DFT results

antifluorite GeMg2(1 1 0) surface, 6.7 Å film; HSE (remark: doubtful: it includes the strain energy of another functional's geometry); E_surf: 0.9 J m-2
MoAl4 (space group I4/m), (101) surface, 12.4 Å film; HISS (remark: doubtful: it includes the strain energy of another functional's geometry); E_surf: 1.8 J m-2
CoFe5Ni4(1 0 1) surface (space group #83), 8.9 Å film; r2SCAN+rVV10 (remark: doubtful: it includes the strain energy of another functional's geometry); E_surf: 3.0 J m-2
AlGaSb2(1 1 0) surface (space group #122), 4.3 Å film; r²SCAN; E_surf: 0.5 J m-2
BaS3V(1 1 0) surface (space group #36), 11.5 Å film; GGA-PBEsol; E_surf: 0.3 J m-2
Cd3PbSe2Te2(0 1 0) surface (space group #38), 15.1 Å film; PET-OMat-S (machine-learned potential); E_surf: 0.1 J m-2
Pd3Se2(1 0 0) surface (space group #63), 7.1 Å film; SOGGA (remark: doubtful: it includes the strain energy of another functional's geometry); E_surf: 0.7 J m-2
Co4FeNi8(0 0 1) surface (space group #12), 10.1 Å film; HSE (remark: doubtful: it includes the strain energy of another functional's geometry); E_surf: 1.8 J m-2
Ba3Bi2Na3P(10-10) surface (space group #189), 21.7 Å film; r2SCAN-L (remark: doubtful: it includes the strain energy of another functional's geometry); E_surf: 0.6 J m-2
SrPb2F6 (space group Immm), (001) surface, 12.4 Å film; r²SCAN; E_surf: 0.3 J m-2
Pd4BiAs3 (space group Imm2), (010) surface, 12.0 Å film; rev-vdW-DF2 (remark: doubtful: it includes the strain energy of another functional's geometry); E_surf: 1.3 J m-2
NaORb(1 0 0) surface (space group #129), 8.1 Å film; WC (remark: doubtful: it includes the strain energy of another functional's geometry); E_surf: 0.3 J m-2